formula & symmetry & functional & refractive index anisotropy (Δn) & n & experiment \\
\hline
ZrNF & P21/c & r2SCAN, of the electrons alone, at long wavelengths & 0.673 & 2.362 & - \\
B3 MgSe & - & r2SCANh, of the electrons alone, at long wavelengths & 0.000 & 2.037 & MgSe (rock salt, Fm-3m): refractive index 2.44 (at 589 nm) \\
ZnCa$_{3}$Te$_{4}$ & P$\bar{4}$3m, #215 & r2SCAN, of the electrons alone, at long wavelengths & 0.000 & 2.172 & - \\
AlFeCa$_{2}$PO$_{3}$ & P4/nmm, #129 & PBEsol+U, on the structure from r2SCAN+U, of the electrons alone, at long wavelengths & 1.203 & 3.145 & - \\
InGeTe$_{3}$ & P$\bar{3}$1m, #162 & r2SCAN, of the electrons alone, at long wavelengths & 0.896 & 3.269 & - \\
CuGePS & Pca2$_{1}$, #29 & r2SCANh, of the electrons alone, at long wavelengths & 0.093 & 3.165 & - \\
GeSeS & I2$_{1}$2$_{1}$2$_{1}$, #24 & r2SCANh, of the electrons alone, at long wavelengths & 0.045 & 2.365 & - \\
SiS2 & P21/c & r2SCAN, of the electrons alone, at long wavelengths & 0.268 & 2.087 & - \\
PbCaO$_{3}$ & Pnma, #62 & PBE0, of the electrons alone, at long wavelengths & 0.028 & 2.183 & - \\
V$_{2}$Mg$_{3}$O$_{8}$ & Cmce, #64 & r2SCAN0, of the electrons alone, at long wavelengths & 0.009 & 1.817 & - \\
Ga$_{2}$SiS & I$\bar{4}$2d, #122 & r2SCAN, of the electrons alone, at long wavelengths & 0.123 & 3.192 & - \\
Li4P2O7 & P-1 & HSE06, of the electrons alone, at long wavelengths & 0.017 & 1.508 & - \\
Ta$_{2}$BaO$_{6}$ & Pbam, #55 & r2SCANh, of the electrons alone, at long wavelengths & 0.162 & 2.074 & - \\
AlGdO$_{3}$ perovskite & Pnma, #62 & HSE06, on the structure from r2SCAN, of the electrons alone, at long wavelengths & 0.028 & 1.981 & - \\
YSbSe$_{3}$ & Pnma, #62 & r2SCAN, of the electrons alone, at long wavelengths & 0.436 & 3.296 & - \\
RbCO & I4/mmm, #139 & r2SCAN, of the electrons alone, at long wavelengths & 0.202 & 1.635 & - \\
sulvanite Cu3NbTe4 & P-43m & r2SCAN, of the electrons alone, at long wavelengths & 0.000 & 3.066 & - \\
Cs$_{2}$WO$_{8}$ & P2$_{1}$/c, #14 & r2SCANh, of the electrons alone, at long wavelengths & 0.016 & 1.612 & - \\
alpha-WSnO$_{4}$ & - & r2SCANh, of the electrons alone, at long wavelengths & 0.230 & 2.436 & - \\
Ga$_{2}$MgSe$_{2}$S$_{2}$ & R$\bar{3}$m, #166 & r2SCAN, of the electrons alone, at long wavelengths & 0.134 & 2.395 & - \\
kesterite ZnAg$_{2}$SiSe$_{4}$ & - & r2SCANh, of the electrons alone, at long wavelengths & 0.057 & 2.552 & - \\
AlSc$_{3}$O$_{6}$ & Ia$\bar{3}$, #206 & HSE06, of the electrons alone, at long wavelengths & 0.000 & 1.933 & - \\
Cu$_{2}$Ba$_{2}$O$_{3}$ & C2/m, #12 & r2SCANh, of the electrons alone, at long wavelengths & 0.023 & 1.980 & - \\
YPtF7 & P21/c & r2SCAN0, of the electrons alone, at long wavelengths & 0.007 & 1.554 & - \\